Calculated properties

## rutile germania [#136], arsenic atom occupying an oxygen lattice site
hybrid DFT (HSE06) results
remark: the host's gap may be too narrow; not checked against measurements
transition level above valence band (+3/+1): 2.59 eV
transition level below conduction band (+3/+1): 1.22 eV
transition level above valence band (+1/0): 2.68 eV
transition level below conduction band (+1/0): 1.13 eV
transition level above valence band (0/-1): 3.48 eV
transition level below conduction band (0/-1): 0.32 eV

## a-Al$_2$O$_3$ with an OH site density of 7.2 sites/nm², Mo(C6H6)2 adsorbed on a full inhibitor layer of (dimethylamino)trimethylsilane (bound by SiMe3(NMe2) + H* → SiC3H9* + C2H7N; 2.7 per nm²), surface cell area 1.11 nm², p = 10 Pa
transition-state theory on rev-vdW-DF2//r²SCAN+rVV10 results
remark: not checked against measurements; a structure isn't fully relaxed; one patch of a glass that a learned potential made; the slab has a lower form; with estimated vibrations
log10 of the equilibrium fractional coverage by the intact molecule, ignoring reactions (250 °C): -8.1